First-principles data

CuCNS in P63mc, Sb incorporated on the Cu sublattice, 1 out of 8 by DFT (PBEsol) => ΔE_sub 2.80 eV
La4InGa3 in R-3m, (11-20) surface, 5.3 Å film by PET-MAD-S 1.6 (machine-learned potential) (remark: doubtful: the cells may differ in a second way, such as a distortion that only some of them made, so their differences needn't come from the stated change) => E_surf 0.88 J m⁻²
Mo3CAs in Cmcm by r2SCAN+D3(BJ)-ATM => volume 13.5 Å³/atom
Rb2CaCl2I2 in I4/mmm, (100) surface, 5.3 Å film by PET-MAD-S 1.6 (machine-learned potential) => E_surf 0.19 J m⁻²
Mg5NbO6 in C2/m by DFT (PBEsol) => electronic DOS in a window of about ±0.4 eV centered on the Fermi energy 0.569 states/eV per atom
BaCaAs2 in P-6m2 by TASK => CBM effective mass 0.27 m0
CoSiGe in P4/nmm by DFT (r2SCAN) => volume 13.5 Å³/atom
MgZr2Pt in P4mm, (110) surface plane, film 11.7 angstroms in thickness by DFT (r2SCAN) => calculated band gap 0.00 eV